Task: estimate the r²SCAN result for Ca2RuIrGe2 (Ibam).
Answer: mean Bader charge (Ca) 1.35 e, mean Bader charge (Ru) -0.62 e, mean Bader charge (Ir) -1.05 e and mean Bader charge (Ge) -0.52 e

Task: estimate the r²SCAN result for TiCrGaC (P-6m2).
Answer: mean Bader charge (Ti) 1.49 e, mean Bader charge (Cr) 1.02 e, mean Bader charge (Ga) -0.70 e and mean Bader charge (C) -1.80 e

Task: estimate the r²SCAN result for Ba5RhAu2 (C2/c).
Answer: mean Bader charge (Ba) 0.99 e, mean Bader charge (Rh) -1.73 e and mean Bader charge (Au) -1.60 e

Q: What does r²SCAN give for Yb2Cu2Al (Immm)?
A: The mean Bader charge (Yb) is 1.24 e, the mean Bader charge (Cu) is -1.26 e and the mean Bader charge (Al) is 0.03 e.